[r2SCAN meta-GGA] CrB-type CaSi (space group Cmcm), (001) surface, ending in CaSi over CaSi: surface energy = 0.78 J/m²
[r2SCAN meta-GGA] (100) A15 V3Si surface, half a plane of V termination above V2Si: surface energy = 2.55 J/m²
[r2SCAN meta-GGA] MgIn8 (space group I4/mmm), (100) surface, ending in 3 In over MgIn2: tensile surface stress averaged over directions = 1.0 N/m
[r²SCAN+rVV10 with HSE06 band edges] AlZnSbTe (space group R3m, #160), vacant Al site (remark: further charges may be stable): emission width at 300 K (hole capture at charge -3) = 0.23 eV